Calculated properties

With r²SCAN, we obtain for the (110) cubic platinum(IV) sulfide surface (Pa-3, cubic) (10.3 Å thick film) a surface energy γ of 0.28 J/m2. Calculations on the (0001) surface of hcp Ni (P63/mmc) (16.1 Å film) with GGA-PBEsol yield a total magnetic moment per atom of 0.68 Bohr magnetons per atom. With GGA-PBEsol, we obtain for the (010) surface of PtPdSi2 (Pmc21) (18.0 Å film) an electronic density of states near the Fermi level (within about 0.2 eV) of 0.423 states/eV per atom. Calculations on a neutral Pt vacancy (next to 1 Ir, 2 Ni, 1 Pt and 6 Si) in IrPt2Ni5Si8 (Pm) (32-atom cell, from the pure elements) with SevenNet-l3i5 (machine-learned potential) yield a defect formation energy of 1.89 eV. Calculations on the (010) surface of LuSc2N3 (Immm) (4.6 Å film) with GGA-PBE yield a theoretical lowest direct band-gap energy E_dir of 0.464 eV. Calculations on a (110) film of Al (about 10 Å thick) with LDA yield an E_vac − EF of 4.05 eV. Calculations on alpha-Ta2C (P-3m1) with LDA yield an electronic density of states near the Fermi level (within about 0.4 eV) of 0.316 states/eV per atom. With SCAN, we obtain for the (11-20) trigonal Ga2AlPAs2 surface (P3m1, trigonal) (6.0 Å thick film) (remark: doubtful: it includes the strain energy of another functional's geometry) a surface energy γ of 0.86 J/m2. Calculations on a silicon dopant on a nitrogen site in monoclinic ZnN4H8Br2 (C2/m, monoclinic) (1-in-8 replacement) with r²SCAN yield a total magnetization of the cell of 1 μ_B and a maximum local spin moment of 0.228 μ_B. With LDA, we obtain for the (110) chalcopyrite zinc germanium arsenide surface (4.0 Å thick film) an electron affinity of 4.58 eV. As measured, ZnGeAs2 (chalcopyrite, I-42d) has an electron affinity of 4.2 eV. Calculations on the (010) surface of NbWMo (Fmm2) (9.0 Å film) with GGA-PBEsol yield an E_vac − EF of 4.67 eV. Calculations on B1 hafnium monocarbide with r²SCAN yield an electronic density of states near the Fermi level (within about 0.4 eV) of 0.120 states/eV per atom. With LDA, we obtain for the (110) rock-salt nickel monoxide surface (8.6 Å thick film) (remark: doubtful) a surface energy γ of 1.23 J/m2. With GGA-PBEsol, we obtain for an iridium dopant on a ruthenium site in hexagonal Co3Ru (P63/mmc, hexagonal) (1-in-6 replacement) a unit-cell edge length a of 5.022 Å, a lattice parameter c of 4.005 Å, a mean distance between the dopant and its 12 nearest neighbours of 2.508 Å and a relative variation of the volume per atom of 0.534 %. With TPSS, we obtain for Pb3S2Se (P-3m1) a theoretical band gap Eg of 0.28 eV. Calculations on CdZnS2 (P3m1) with GGA-PBEsol yield a theoretical lowest direct band-gap energy E_dir of 1.253 eV. Calculations on the (010) orthorhombic Hg2ZnTe3 surface (Imm2, orthorhombic) (6.9 Å thick film) with GGA-PBE yield an average nearest-neighbour interatomic distance of 2.733 Å, a film thickness measured between the outermost atomic centers of 4.740 Å and a shortest nearest-neighbor distance of 2.677 Å. Calculations on orthorhombic ordered Sn0.125Ge0.125Si0.75O2 (Fmmm, orthorhombic) with SevenNet-l3i5 (machine-learned potential) yield a heat of formation of -2.26 eV per atom. With GGA-PBE, we obtain for PbSiCSn (Cm) a heat of formation of 0.61 eV per atom. Calculations on the (11-20) trigonal In3P2As surface (P3m1, trigonal) (6.4 Å thick film) with r²SCAN yield a surface energy γ of 0.70 J/m2. With rSCAN, we obtain for Ti5Si3 (P63/mcm) an electronic density of states near the Fermi level (within about 0.4 eV) of 0.642 states/eV per atom. Calculations on the (001) monoclinic Ni2Cu3 surface (C2/m, monoclinic) (4.0 Å thick film) with r²SCAN (remark: doubtful) yield an E_vac − EF of 4.34 eV. Calculations on Janus SnSSe with PBEsol+D3(BJ) yield a me* of 0.30 m0. With rev-vdW-DF2, we obtain for orthorhombic MgSn5O6 (Pmm2, orthorhombic) (remark: doubtful: it includes the strain energy of another functional's geometry) a heat of formation of -1.64 eV per atom. Calculations on HfTi3O8 (Immm) with r²SCAN yield a unit-cell edge length a of 6.054 Å, a b-axis length of 6.560 Å, a lattice parameter c of 6.609 Å, a calculated density of 5.694 g/cm^3, an average nearest-neighbour interatomic distance of 1.965 Å and a mean bond length at the Ti site for 6-fold coordination of 1.972 Å. With GGA-PBEsol, we obtain for the neutral molybdenum vacancy (next to 3 S and 3 Se) in a sheet of Mo3S4Se2 (27-atom supercell, elemental reference states) a defect formation energy of 6.79 eV. With GGA-PBE, we obtain for the (010) monoclinic Be3Zn3S4Se2 surface (Cm, monoclinic) (11.2 Å thick film) an ionization potential of 6.12 eV. With LDA, we obtain for a sheet of beta-GaS (P63/mmc) (2 layers) an electron affinity of 4.26 eV. Calculations on trigonal Au5CuSn6 (P-3m1, trigonal) with MACE-MPA-0 (machine-learned potential) yield an atomic volume of 23.1 Å^3/atom. Calculations on the (100) orthorhombic ordered LiBiSe1.5S0.5 surface (Imm2, orthorhombic) (14.0 Å thick film) with GGA-PBE yield an electron affinity of 4.02 eV. Calculations on tetragonal NbWAl6 (P4/mmm, tetragonal) with LDA+SOC yield an electronic density of states near the Fermi level (within about 0.4 eV) of 0.445 states/eV per atom. With GGA-PBE, we obtain for an atomically thin sheet of ordered FeSe0.75S0.25 a theoretical band gap Eg of 0.00 eV.